| formula | space group | method | lattice parameter along the a axis [angstrom] | cell parameter along the b axis [angstrom] | lattice parameter c [angstrom] |
|---|---|---|---|---|---|
| LuNi | Pnma | PBE0 | 6.941 | 4.077 | 5.322 |